First-principles data

r2SCAN run on Ba2Pd4Sn3As (P-4m2, tetragonal) finished: Bader volume averaged over Ba sites = 25.9 Å³, Bader volume averaged over Pd sites = 23.1 Å³, Bader volume averaged over Sn sites = 23.8 Å³, Bader volume averaged over As sites = 23.3 Å³
r2SCAN run on PrSiAs3 (Pna2_1, orthorhombic) finished: volume per atom = 23.7 Å³/atom
r2SCAN run on TaPd2Pt8 (C2/m, monoclinic) finished: real part of the dielectric constant at a wavelength of 633 nm = -17, ε_2 at 633 nm = 27
r2SCAN shifted to the HSE06 gap run on KAgH2 (I-42d, tetragonal) finished: optical absorption edge at 1 μm⁻¹ (direct transitions only) = 3.91 eV, calculated absorption onset relative to the band gap = 0.72 eV, optical absorption edge at 10 μm⁻¹ (direct transitions only) = 4.13 eV, optical absorption coefficient for vertical transitions at a wavelength of 589 nm = 0.00 per μm, photovoltaic efficiency limit of a 0.5 μm film from direct optical transitions = 0.1 %
r2SCAN run on Ni2FeS4 (Fd-3m) finished: shear modulus μ = 37.6 GPa, elastic modulus = 98.9 GPa, Poisson's ratio = 0.31, ρ = 4.47 g/cm3, bulk modulus (K) = 88.7 GPa, A_U = 0.11 [experimental value: density = 4.725 g/cm³ (violarite, spinel type, 298 K, X-ray diffraction)]
r2SCAN run on Sc2NiIr (P4/mmm) finished: unsigned quadrupole coupling constant (QCC) of Ni = 1.17 MHz, highest pure quadrupole resonance frequency of nickel = 0.586 MHz
r2SCAN run on La2Pd3PtP4 (P-4m2, tetragonal) finished: unscreened Drude plasma energy = 3.85 eV, minimum principal-axis bare plasma energy ħω_p,min = 2.65 eV, ħω of the lowest plasmon = 16.34 eV, solar energy absorption of an opaque layer = 47 %, luminous transmittance of a 10 nm thick film = 32 %, width of the hyperbolic region = 0.00 eV
r2SCAN+rVV10 run on C8H34Al2N6O16P4 (P-1, triclinic) finished: C24 = 13.3 GPa, C25 = -5.2 GPa, C26 = -6.0 GPa, C34 = 3.9 GPa, C35 = -8.3 GPa, C36 = -3.5 GPa
HSE06 run on Fe4O4(AsO4)3 (P-43m, cubic) finished: largest sphere-integrated Fe moment magnitude = 3.40 μ_B, largest sphere-integrated O moment magnitude = 0.23 μ_B
r2SCAN+rVV10 run on BaIn2Sb4 (Pnma) finished: electron effective mass m_n* (density of states) = 0.52 m_0, conduction-band effective DOS at 300 K = 9.3e+18 per cm³, spacing of the two lowest CBs = 0.00 eV, m_h* = 0.31 m_0, m_dh* = 0.29 m_0, N_V (300 K) = 3.8e+18 per cm³
r2SCAN run on CrPd14Te (P4/mmm, tetragonal) finished: site-projected magnetic moment of Cr = 3.38 μ_B
r2SCAN shifted to the HSE06 gap run on layered LiRhO2 finished: ordinary refractive index at 589 nm = 2.60, n_c(589 nm) = 2.28